Calculated properties

We ran r2SCAN on HSE06 geometries on Y_Si in alpha-quartz SiO2 (P3221, #154) (charge +1, spin 1, about C1 symmetry, nucleus: O with 2 Si at 1.61 Å, 5.17 Å from the atom with the most spin) (remark: a lower, rearranged state exists) and found that its ¹⁷O NQCC is -4.56 MHz and its Voronoi spin population of the atom is 0.102 electrons.